Calculations on Co1 Nb1 Si1 in F-43m with AM05 yield a conduction-band effective mass of 0.20 m_0.
Calculations on B1 Be2 F2 Fr1 O3 in R32 with rSCAN yield a conduction-band effective mass of 0.45 m_0.
Calculations on As1 Ca2 K1 Rb1 Sb1 in P4mm with r2SCAN yield a conduction-band effective mass of 0.27 m_0.
Calculations on CdTlAs3O6 in R3 with MGGAC yield a conduction-band effective mass of 0.88 m_0.
Calculations on At2 Ba1 H2 O2 Zn1 in Cm with rMGGAC yield a conduction-band effective mass of 0.36 m_0.
With PBEsol, we obtain for C2 Si1 Ti1 in P3m1 (remark: doubtful) a conduction-band effective mass of 0.26 m_0.
With r2SCAN, we obtain for Al1 Cd2 Li1 O4 in I-42m a conduction-band effective mass of 0.31 m_0.
With LDA, we obtain for Hg1 Pb1 Se2 Te2 Zn2 in Cm a conduction-band effective mass of 0.39 m_0.
Calculations on Pb1 S6 Si2 Sn1 in P312 with rVV10 (remark: doubtful: the gap is so narrow that the bands may be inverted) yield a conduction-band effective mass of 0.47 m_0.
Calculations on Al1 Ga3 P3 Sb1 in Pm with LDA (remark: doubtful: the gap is so narrow that the bands may be inverted) yield a conduction-band effective mass of 0.18 m_0.
With r2SCAN+D3(BJ), we obtain for NaICl2 in P63/mmc a conduction-band effective mass of 0.58 m_0.
Calculations on Al1 Ga1 N2 in R3m with PBEsol yield a conduction-band effective mass of 0.23 m_0.
Calculations on wolframite-type magnesium molybdate with optB86b-vdW yield a conduction-band effective mass of 1.82 m_0.
Calculations on Cl6 In1 K2 Li1 in P-3m1 with r2SCAN yield a conduction-band effective mass of 0.63 m_0.
With LMBJ, we obtain for Cu2 Ge1 Mg1 Te4 in I-42m a conduction-band effective mass of 0.33 m_0.
Calculations on Ba1 Pb1 Te2 in R-3m with PBEsol yield a conduction-band effective mass of 0.20 m_0.
Calculations on Pb3 Se4 Zn1 in I-42m with WC (remark: doubtful) yield a conduction-band effective mass of 0.55 m_0.
Calculations on Mg3 O2 Se1 in Immm with r2SCAN yield a conduction-band effective mass of 0.27 m_0.
With TASK, we obtain for Co1 Nb1 Pb1 in F-43m a conduction-band effective mass of 1.26 m_0.
With TM, we obtain for Rb2TaNbS6 in Imm2 a conduction-band effective mass of 0.73 m_0.
With PBEsol, we obtain for Cs1 In1 S2 in R-3m a conduction-band effective mass of 0.21 m_0.
With r2SCAN, we obtain for FrYO2 in P63/mmc a conduction-band effective mass of 0.42 m_0.
With r2SCAN+rVV10, we obtain for CuFe2IO6 in R3 (remark: doubtful) a conduction-band effective mass of 3.88 m_0.
Calculations on Cd2 In1 K1 Se4 in I-42m with HSE06 (remark: doubtful: it relaxed to a cell whose proportions differ from the given one's by over 8%) yield a conduction-band effective mass of 0.16 m_0.